Computed values

At the PBEsol+DMFT level, Fe3Cu4 (No. 146) (+4.5% (10-10) biaxial strain, out-of-plane dimension fixed) shows a largest lasting moment of a d shell in the paramagnet of 2.270 μB and a largest instantaneous moment of a d shell of 2.592 μB.